Simulation summary

With LC-ωPBE-D3(BJ)/SMD//B3LYP-D4, we obtain for the reaction of H3O⁺(aq) with the InAs model cluster In(OH)2(H2O)-AsH2 that hydrolyzes the In–As bond (4 extra explicit H2O, [etchant] = 1 M, hydrolysis pathway) (remark: this method missed its lab check; the metal has fewer neighbors than in many solids, so may react far more easily than its film; the metal may hold too few waters; ωB97M-V's barriers on metals are below measured ones) a Gibbs energy barrier at 25 °C (largest rise from the reactants or any minimum reached first) of 74.4 kJ/mol and a log10 of the Eyring rate per bond in s⁻¹ (25 °C, 1 mol/L of etchant) of -0.2.

With PBEsol on HSE06 geometries, we obtain for F on O's site next to N on O's site in HfSiO4 (space group I41/amd) (charge -1, spin 1/2, about Cs symmetry, nucleus: O with 1 Si at 1.66 Å and 2 Hf at 2.14 Å, 2.7 Å from the atom with the most spin) (remark: this charge is never the stable one) an isotropic ¹⁷O hyperfine coupling a of -78.7 MHz, an axial ¹⁷O hyperfine coupling b (A∥ = a + 2b) of -10.4 MHz, a quadrupole coupling eQVzz/h of ¹⁷O of -2.36 MHz and a net spin on the atom (in its Voronoi cell) of 0.084 electrons.

Calculations on the reaction Cl* + H* → HCl(g) (recombinative desorption) at two top atoms that face each other across a trough (Ge-Cl and Sn-H) on otherwise hydrogen-terminated Ge(110) surface (surface cell area 1.36 nm²) with r2SCAN+rVV10 (remark: not checked against measurements) yield a reaction energy (to the separated products) of 2.06 eV.

With PBEsol on HSE06 geometries, we obtain for Nb incorporated on the Zr sublattice neighboring Sr incorporated on the Zr sublattice in monoclinic zirconium(IV) oxide (space group P21/c) (charge -2, spin 1/2, about C1 symmetry, nucleus: O with 1 Zr at 1.99 Å, 1 Nb at 2.01 Å and 1 Sr at 2.44 Å, 2.01 Å from the atom with the most spin) (remark: the sign means little, as η is near 1) a quadrupole coupling eQVzz/h of ¹⁷O of 1.53 MHz.

With r2SCAN molecular dynamics, we obtain for one impact of a neutral 15 eV Ar atom on Si0.5Ge0.5(100)-(2×1), with one Cl on each dimer atom (incident along the normal, aimed at a point 0.1 Å from the highest atom, which is Cl, on a line that passes 0.10 Å from Cl 2.0 Å above the top and 0.75 Å from Ge at the top, slab at 0 K) (remark: one trajectory, not a mean) a kinetic energy of the atoms that stay (at the run's end, after 540 fs) of 4.27 eV, a gain in potential energy (at the run's end, after 540 fs) of 6.44 eV and an energy carried off by the damping that stands for the surrounding solid (at the run's end, after 540 fs) of 3.21 eV.

Calculations on the recoil ejection of OSiF3 from the surface of α-cristobalite SiO2(101) with 4.9 F per nm², then modified (O replaced by 2 F: 3.7 per nm²) (kick along the outward normal to the group OSiF3 as a whole, which has 1 O-Si bond to the surface and whose O lies 2.54 Å below the highest atom, 1.63 nm² cell at 0 K, one trajectory after a recoil of 13.1 eV) with r2SCAN molecular dynamics yield a greatest force pulling the OSiF3 back of 5.88 eV/Å, a rise of the OSiF3 at the greatest force of 1.27 Å, an angle of its flight from the normal (as the OSiF3 comes clear) of 23 degrees, a kinetic energy of its lateral motion (as the OSiF3 comes clear) of 0.27 eV, a kinetic energy of its rotation and vibration (as the OSiF3 comes clear) of 0.23 eV and a kinetic energy of the slab (as the OSiF3 comes clear) of 2.69 eV.

With DFT (PBEsol), we obtain for the Ta atom adsorbed on Si-terminated C40-TaSi2(10-12) (unreconstructed surface, lowest-energy termination) (remark: not checked against measurements; its lowest form is Ta on Si's site plus Si adatom; uses lower magnetic states in which it wasn't relaxed; this ideal face wouldn't be stable in equilibrium) an effective formation energy (against the bulk, stoichiometric crystal at 300 °C) of 1.61 eV.

Calculations on a Ga atom (bonded to 4 O; 3.63 Å from the defect) at an O vacancy (charge +2; the missing O was bonded to 1 In, 1 Ga and 1 Zn; nearest metals In at 2.1 Å, Ga at 2.1 Å, Zn at 2.4 Å, In at 3.2 Å and Ga at 3.3 Å) in non-crystalline In–Ga–Zn oxide with [In]:[Ga]:[Zn] = 3:1:1 with DFT (r2SCAN) (remark: such values missed their lab check; a learned potential made the glass) yield a quadrupole coupling C_Q of ⁷¹Ga of 16.7 MHz and a field-gradient asymmetry η of 0.45.

Calculations on (CH3)3CNH2 adsorbed on CO-precovered Mo(110) with 10.7 CO per nm² (1.12 nm² surface supercell) with rev-vdW-DF2 (remark: this method missed its lab check on clean surfaces) yield an adsorption energy (negative if bound) of -0.39 eV.

Calculations on the Si–N bond-breaking reaction between H2F3⁻ and a cluster mimicking silicon nitride (Si(NHSiH3)2(NH2)-NH2) under aqueous conditions (3 extra explicit H2O, [etchant] = 1 M, associative pathway) with ωB97M-V/SMD//B3LYP-D4 (remark: this method missed its lab check; the change with temperature is unreliable; another path, with a much lower barrier, may be taken instead; a deeper minimum may come first, from which it would be higher; ωB97M-V's Si-N barriers are far below those from measured etch rates) yield a Gibbs energy barrier at 80 °C (largest rise from the reactants or any minimum reached first) of 20.6 kJ/mol and a log10 of the Eyring rate per bond in s⁻¹ (80 °C, 1 mol/L of etchant) of 9.8.

Calculations on the reaction Zn-O + H2 → Zn-H + H-O of one molecule with one Zn-O bond in amorphous InGaZnO4 (at one 1.99 Å bond picked for a low product, with the attacked Zn bonded to 4 O, and the leaving O to 1 Ga, 1 Zn and 1 In at angles of 100° and 116° to the bond, with the molecule beside it, before it reacts) with r2SCAN+rVV10 (remark: a learned potential made the glass; other bonds change too) yield a Bader charge of the attacked Zn of 1.33 e, a Bader charge of the leaving O of -1.28 e, a Bader charge of the molecule's attacking H of -0.15 e and a Bader charge of the transferred H of 0.13 e.

With r2SCAN on HSE06 geometries, we obtain for a Cd substitutional in alpha-germanium (at the measured lattice, charge -1, spin 1/2, about Cs symmetry, nucleus: Ge with 3 Ge at 2.42 to 2.43 Å and 1 Cd at 2.58 Å, with the most spin) (remark: probably depends on the cell's size; sensitive to the k-mesh; the isotropic part lacks core polarization) an isotropic ⁷³Ge hyperfine coupling a of -25.9 MHz and an axial ⁷³Ge hyperfine coupling b (A∥ = a + 2b) of -10.4 MHz.

Calculations on SiMe4 adsorbed on bare bixbyite Y2O3(111) (coverage 0.52 per nm², intact) with r2SCAN+rVV10 yield a deformation energy of the surface of 0.02 eV, a deformation energy of the adsorbate of 0.03 eV, an interaction energy of the deformed adsorbate and surface of -0.85 eV and a nonlocal dispersion term of the adsorption energy of -0.37 eV.

With PBEsol ΔSCF on HSE06 geometries, we obtain for an O atom (bonded to 1 H at 1.04 Å and 2 Ga at 1.84 to 1.98 Å; bonded to the added H; 4.6 Å into the amorphous InGaZnO4 from the interface) at a Ga vacancy with added 3 H (charge 0; 3.0 Å into the amorphous InGaZnO4 from the interface) in a stack of amorphous SiO2 on an amorphous InGaZnO4 substrate (remark: atoms' shifts narrowly missed their lab check; one small model of the interface; includes a wider rearrangement of the stack; an unsure alignment; atoms move off their sites) a core-level O 1s binding-energy shift (relative to the same atom without the defect) of 0.06 eV, an initial-state part of the O 1s shift (relative to the same atom without the defect) of -0.33 eV and a final-state (screening) part of the O 1s shift (relative to the same atom without the defect) of 0.39 eV.

With TASK, we obtain for an O vacancy near the interface of SiO2 on the polar faces of Al0.25Ga0.75N (3.6 Å into the amorphous SiO2 from interface 1, the metal face, (0001), of Al0.25Ga0.75N against SiO2, at a site bonded to 2 Si) (remark: one site in one model; the same calculation in HSE06 missed its lab check) a transition level above valence band of Al0.25Ga0.75N (+2/+1) of 2.15 eV and a transition level above valence band of Al0.25Ga0.75N (+1/0) of 2.27 eV.

Calculations on heavily Sn-doped GaN (P6₃mc) at a doping level of 6.1×10²⁰ cm⁻³ (1.39% of N replaced) (periodic impurity array (q = 0), undoped r2SCAN latt. params., site sym. 3m) with DFT (r2SCAN) (remark: not checked against measurements) yield a mean nearest-neighbor distance of Sn of 2.367 Å, a shortest nearest-neighbor distance of Sn of 2.348 Å, a longest nearest-neighbor distance of Sn of 2.373 Å, a displacement of Sn from the lattice site of 0.07 Å, a magnetic moment per dopant of 1 μB and a mean nearest-neighbor distance of the replaced atom in the undoped host of 1.948 Å.